First-principles data

Crystal, Space group, Theory, Magnetic moment per atom [μB per atom]
YNiMnZn, R3m, DFT-HSE06, 1.0
AgCrO2, Cmcm, DFT-r2SCAN, 0.0